Simulation summary

HSE06 hybrid DFT predicts that the Sr-Sc-Au-Ga compound SrScAu2Ga2 (P-3m1) has an enthalpy of formation of -0.78 eV per atom.
r2SCAN meta-GGA predicts that Sr2Mn2OS2F2 (I4/mmm) has an enthalpy of formation of -2.65 eV per atom.
vdW-DF predicts that Ge3Pb6C (R3m) (remark: doubtful: it includes the strain energy of another functional's geometry) has an enthalpy of formation of 0.58 eV per atom.
As measured, CdAg2SnS4 (phase not stated) has a formation enthalpy of -383.3 kJ/mol, or -0.4966 eV/atom (298 K). PET-OMat-S (machine-learned potential) predicts that kesterite CdAg2SnS4 has an enthalpy of formation of -0.37 eV per atom.
DFT (PBEsol) predicts that SrCu2Te2 (strontium copper telluride) (I4/mmm) has an enthalpy of formation of -0.62 eV per atom.
r2SCAN meta-GGA gives Au2Cd3 (R-3m) an enthalpy of formation of -0.08 eV per atom.
r2SCAN+D3(BJ) gives RbAgS (rubidium silver sulfide) (P63/mmc) (remark: doubtful: it includes the strain energy of another functional's geometry) an enthalpy of formation of -0.82 eV per atom.
HSE06 hybrid DFT predicts that RbYSe2 (rubidium yttrium selenide) (R3m) (remark: doubtful: it includes the strain energy of another functional's geometry) has an enthalpy of formation of -1.96 eV per atom.
vdW-DF-C09 predicts that the Pt-Ir-Cu-Al compound PtIr2CuAl4 (P4mm) (remark: doubtful: it includes the strain energy of another functional's geometry) has an enthalpy of formation of -0.72 eV per atom.
HSE06 hybrid DFT gives CaTiF6 (calcium titanium fluoride) (Fm-3m) an enthalpy of formation of -3.83 eV per atom.
DFT (PBEsol) gives NaTlSeTe (I212121) an enthalpy of formation of -0.42 eV per atom.
PET-OMat-S (machine-learned potential) predicts that HgSnBi2 (I-42d) has an enthalpy of formation of 0.14 eV per atom.
DFT (PBEsol) predicts that ScAgS2 (scandium silver sulfide) (P3m1) has an enthalpy of formation of -1.26 eV per atom.
DFT-LDA gives Ta8CoSi3 (tantalum cobalt silicide) (P422) (remark: doubtful: it includes the strain energy of another functional's geometry) an enthalpy of formation of -0.52 eV per atom.
r2SCAN+D3(BJ)-ATM gives BaHSBr (P63mc) an enthalpy of formation of -1.73 eV per atom.
r2SCAN meta-GGA gives SrPtO3 (strontium platinum oxide) (P6322) an enthalpy of formation of -1.71 eV per atom.
DFT-LDA predicts that BaPO3 (Fm-3m) has an enthalpy of formation of -2.42 eV per atom.
DFT-LDA gives the Li-Sc-Au-Ga compound LiScAuGa (F-43m) an enthalpy of formation of -0.74 eV per atom.
DFT (PBEsol) predicts that CsRhTe2 (R-3m) has an enthalpy of formation of -0.61 eV per atom.
r2SCAN+D3(BJ) gives MgCdZnTe3 (magnesium cadmium zinc telluride) (Imm2) (remark: doubtful: it includes the strain energy of another functional's geometry) an enthalpy of formation of -0.68 eV per atom.
PET-OMat-S (machine-learned potential) gives the Li-Pt-Ga compound LiPtGa (P63/mmc) an enthalpy of formation of -0.70 eV per atom.
WC predicts that RbLuO2 (P63/mmc) (remark: doubtful: it includes the strain energy of another functional's geometry) has an enthalpy of formation of -2.89 eV per atom.
MS2 predicts that SrAg2SiTe4 (I222) (remark: doubtful: it includes the strain energy of another functional's geometry) has an enthalpy of formation of -0.46 eV per atom.
DFT (PBEsol) predicts that ZnCdHfO4 (zinc cadmium hafnium oxide) (Amm2) has an enthalpy of formation of -2.11 eV per atom.
HSE06 hybrid DFT predicts that Ga4B2As3Sb3 (P3m1) has an enthalpy of formation of 0.11 eV per atom.
PET-OMat-S (machine-learned potential) gives ScBC (P63/mmc) an enthalpy of formation of -0.63 eV per atom.
PBEsol+D3 gives Cd2AsI (I-42d) an enthalpy of formation of -0.31 eV per atom.
DFT (PBEsol) gives Sr2LaRuO6 (R-3) (remark: not the ground state) an enthalpy of formation of -2.43 eV per atom.
rSCAN predicts that the Ag-Cu-Sn compound Ag2CuSn (Imm2) (remark: doubtful: it includes the strain energy of another functional's geometry) has an enthalpy of formation of 0.11 eV per atom.
r2SCAN meta-GGA predicts that Mg2Cd2ZnSe5 (magnesium cadmium zinc selenide) (Imm2) has an enthalpy of formation of -1.05 eV per atom.
PBEsol+D3(BJ) predicts that LaAuS2O (P21) (remark: doubtful: it includes the strain energy of another functional's geometry) has an enthalpy of formation of -1.35 eV per atom.
rev-vdW-DF2 gives ordered Bi2Se0.5Te2.5 (C2/m) an enthalpy of formation of -0.26 eV per atom.